Calculated properties

According to MS-PBEl, the (101) facet of SnTe3 (P4/nmm) (t_film = 8.3 Å) (remark: doubtful) has an average DOS within approximately ±0.2 eV of the Fermi level of 0.346 states/eV per atom.
At the HSE level, the (101) facet of MnAu4Ag (P4/mmm) (t_film = 9.4 Å) (remark: not the ground state; doubtful) shows an average DOS within approximately ±0.2 eV of the Fermi level of 0.282 states/eV per atom and a DOS spin polarization near EF of 7.37 %.
According to GGA-PBEsol, LaRuPdSi2 (I-4m2) has an average DOS within approximately ±0.2 eV of the Fermi level of 0.527 states/eV per atom, a VRH shear modulus G of 83.75 GPa, a Hill-averaged Young's modulus of 209.4 GPa, an elastic tensor component C11 of 238.2 GPa, an elastic tensor component C12 of 118.0 GPa and an elastic tensor component C13 of 91.63 GPa.
According to WC, the (11-20) surface of WC-type HfS (P-6m2) (10.1 Å film) has an average DOS within approximately ±0.2 eV of the Fermi level of 0.776 states/eV per atom.